{"formula": "LaAsTe", "sg": "Pnma, orthorhombic", "xc": "r2SCAN+rVV10", "average on-site harmonic force constant for lanthanum [N/m]": 117, "average on-site harmonic force constant for arsenic [N/m]": 92, "average on-site harmonic force constant for tellurium [N/m]": 86}